Calculations on cadmium replacing gallium (Cd_Ga) in beta-Ga2O3 (space group #12) (octahedral Ga site, -1 charge state, free-carrier scattering neglected, directionally averaged) with r²SCAN + T-matrix and Boltzmann transport (remark: this method missed its lab check on dopants that give free carriers; the defect's scattering is probably a little low) yield a κph (T = 300 K, n_def = 1 × 10¹⁷ cm⁻³) of 18.7 W/m·K, a 300 K lattice thermal conductivity at a defect density of 1E18 cm-3 of 18.7 W/m·K, a phonon thermal conductivity at 300 K and a defect density of 1 × 10¹⁹ cm⁻³ of 18.2 W/m·K, a lattice contribution to the thermal conductivity at 300 K with 1 × 10²⁰ defects per cm³ of 15.2 W/m·K and a lattice thermal conductivity at 300 K for a defect concentration of 1 × 10²¹ cm⁻³ of 8.98 W/m·K.
With PBEsol (partly with r²SCAN force constants) + T-matrix and Boltzmann transport, we obtain for tungsten replacing aluminum (W_Al) in wurtzite AlN (space group #186) (q = +2, S = 1/2, n_def = 1 × 10²⁰ cm⁻³, no scattering by free electrons or holes) (remark: the same calculation in r2SCAN missed its lab check on dopants that give free carriers; the defect's scattering is probably a little low; leaves out scattering by the defect's spin or reorientation; from a small supercell, whose images affect the defect strongly; the force constants are rough; sensitive to a small gap between the defect's levels) a lattice thermal conductivity perpendicular to the c axis at 300 K of 84.2 W/m·K and a lattice contribution to the thermal conductivity in the c direction at 300 K of 88.5 W/m·K.